Calculated properties

a-SiO2 with an OH site density of 4.1 sites/nm², reaction O-[C3H9Si]* + CoCp2 → O-Co(C5H5)* + [C3H9Si]C5H5 (CoCp2 = bis(cyclopentadienyl)cobalt) at a full inhibitor layer of (dimethylamino)trimethylsilane (bound by SiMe3(NMe2) + H* → SiC3H9* + C2H7N; 2.8 per nm²), less one molecule per cell,, 1.45 nm² periodic slab, gas held at 10 Pa | transition-state theory on rev-vdW-DF2//r2SCAN+rVV10 (remark: not checked against measurements; a structure isn't fully relaxed; from a constrained structure, not a true saddle; one patch of a glass that a learned potential made; the final products' energy is unknown; the slab has a lower form; with estimated vibrations) | log10 of the site-normalised net rate (s⁻¹) at 150 °C, parallel reactions not considered: -32.5 | log10 of the site-normalised net rate (s⁻¹) at 250 °C, parallel reactions not considered: -26.6 | log10 of the site-normalised net rate (s⁻¹) at 350 °C, parallel reactions not considered: -22.5
a-HfO2 with an OH site density of 6.7 sites/nm², reaction C2H5O* + H2O → EtOH + OH* at a full inhibitor layer of ethanol (bound by EtOH + OH* → C2H5O* + H2O; 5.9 per nm²), 1.19 nm² periodic slab, gas held at 10 Pa | transition-state theory on HSE06-D3(BJ)//r2SCAN+rVV10 (remark: r2SCAN+rVV10 missed its lab check on layers' densities and losses; one patch of a glass that a learned potential made; the reference surface relaxed to a lower form) | log10 of the site-normalised net rate (s⁻¹) at 150 °C, parallel reactions not considered: 3.4 | log10 of the site-normalised net rate (s⁻¹) at 250 °C, parallel reactions not considered: 3.2 | log10 of the site-normalised net rate (s⁻¹) at 350 °C, parallel reactions not considered: 2.9 | log10 of the site-normalised net rate (s⁻¹) at 450 °C, parallel reactions not considered: 2.6
amorphous Si3N4 film surface with NH2 and NH site densities of 4.3 and 4.3 nm⁻², respectively, reaction NH2* + tBuCOOH → O2CtBu* + NH3 (tBuCOOH = pivalic acid), 1.16 nm² periodic slab, gas held at 10 Pa | transition-state theory on ωB97M-V//r2SCAN+rVV10 (remark: r2SCAN+rVV10 missed its lab check on sticking probabilities; its edge-sharing tetrahedra may be unusually reactive; one patch of a glass that a learned potential made; the slab has a lower form) | log10 of the site-normalised net rate (s⁻¹) at 150 °C, parallel reactions not considered: 1.7 | log10 of the site-normalised net rate (s⁻¹) at 250 °C, parallel reactions not considered: 1.3 | log10 of the site-normalised net rate (s⁻¹) at 350 °C, parallel reactions not considered: 1.0 | log10 of the site-normalised net rate (s⁻¹) at 450 °C, parallel reactions not considered: 0.8
clean Ru(0001), reaction [C2H3O2]* + HfCp(OMe)3 → OMe* + [C2H3O2]Hf(C5H5)(OMe)2* (HfCp(OMe)3 = (cyclopentadienyl)trimethoxohafnium) at a full inhibitor layer of acetic acid (bound by AcOH → C2H3O2* + ½ H2; 7.6 per nm²), less one molecule per cell,, 1.57 nm² periodic slab, gas held at 10 Pa | transition-state theory on rev-vdW-DF2//r2SCAN+rVV10 (remark: not checked against measurements; from a constrained structure, not a true saddle; the product can fall back, so it assumes a further step that takes 1 s; with estimated vibrations) | log10 of the site-normalised net rate (s⁻¹) at 150 °C, parallel reactions not considered: -20.8 | log10 of the site-normalised net rate (s⁻¹) at 250 °C, parallel reactions not considered: -20.6 | log10 of the site-normalised net rate (s⁻¹) at 350 °C, parallel reactions not considered: -20.4
clean Mo(110), reaction MoCp2H2 → MoH(C5H5)2* + H* (MoCp2H2 = bis(cyclopentadienyl)dihydridomolybdenum) at a full inhibitor layer of aniline (bound by aniline → C6H6N* + ½ H2; 2.6 per nm²), less one molecule per cell,, 1.54 nm² periodic slab, gas held at 10 Pa | transition-state theory on r2SCAN+rVV10 (remark: not checked against measurements; assumes that the H is carried off; with estimated vibrations) | log10 of the site-normalised net rate (s⁻¹) at 150 °C, parallel reactions not considered: 4.2 | log10 of the site-normalised net rate (s⁻¹) at 250 °C, parallel reactions not considered: 4.2 | log10 of the site-normalised net rate (s⁻¹) at 350 °C, parallel reactions not considered: 4.1
amorphous Al2O3 with 7.2 OH per nm², reaction O-H* + MoO2Cl2 → O-MoO2Cl* + HCl at a full inhibitor layer of 2,2,6,6-tetramethyl-3,5-heptanedione (enol) (bound by Hthd + OH* → C11H19O2* + H2O; 1.8 per nm²), less one molecule per cell,, 1.11 nm² cell, gas at 10 Pa | transition-state theory on HSE06-D3(BJ)//r2SCAN+rVV10 (remark: not checked against measurements; one patch of a glass that a learned potential made; the slab has a lower form; with estimated vibrations) | log10 of the site-normalised net rate (s⁻¹) at 250 °C, parallel reactions not considered: 4.2 | log10 of the site-normalised net rate (s⁻¹) at 400 °C, parallel reactions not considered: 4.2 | log10 of the site-normalised net rate (s⁻¹) at 550 °C, parallel reactions not considered: 4.1
clean W(110), reaction AlMe2(OiPr) → AlMe(OiPr)* + Me* (AlMe2(OiPr) = isopropoxodimethylaluminium), 1.13 nm² periodic slab, gas held at 10 Pa | transition-state theory on rev-vdW-DF2//r2SCAN+rVV10 (remark: this method missed its lab check on sticking probabilities; an unconfirmed saddle; the product can fall back, so it assumes a further step that takes 1 s; with estimated vibrations) | log10 of the site-normalised net rate (s⁻¹) at 150 °C, parallel reactions not considered: 4.3 | log10 of the site-normalised net rate (s⁻¹) at 250 °C, parallel reactions not considered: 3.9 | log10 of the site-normalised net rate (s⁻¹) at 350 °C, parallel reactions not considered: 3.4 | log10 of the site-normalised net rate (s⁻¹) at 450 °C, parallel reactions not considered: 3.0